Computed values

tetragonal RbKSe in No. 129 | PET-OMat-S (machine-learned potential) | E_form: -1.05 eV/atom
tetragonal Ca4PbTeSe4 in No. 87 | GGA-PBEsol | E_form: -1.66 eV/atom
monoclinic MgV2Se4 in No. 12 | r²SCAN (remark: doubtful: a missing or small moment may come from starting with too little spin, or none) | E_form: -0.98 eV/atom
rhombohedral BeBiO3 in No. 146 | GGA-PBEsol | E_form: -1.39 eV/atom
In4NPAs2 in I-4 | r²SCAN+D4 | E_form: -0.24 eV/atom
trigonal Si3GeSn2 in No. 156 | WC | E_form: 0.12 eV/atom
cubic MgHfIrIn in No. 216 | PET-OMAD-S (machine-learned potential) | E_form: -0.40 eV/atom
trigonal Ti3VC2Sn2 in No. 156 | GGA-PBEsol | E_form: -0.73 eV/atom
triclinic In2AlGaB2P6 in No. 1 | GGA-PBEsol | E_form: -0.20 eV/atom
tetragonal IrPtCu in No. 129 | HSE | E_form: -0.08 eV/atom
BaSiTe3 in P-1 | HSE | E_form: -0.87 eV/atom
chalcopyrite MgSnAs2 in No. 122 | r²SCAN | E_form: -0.42 eV/atom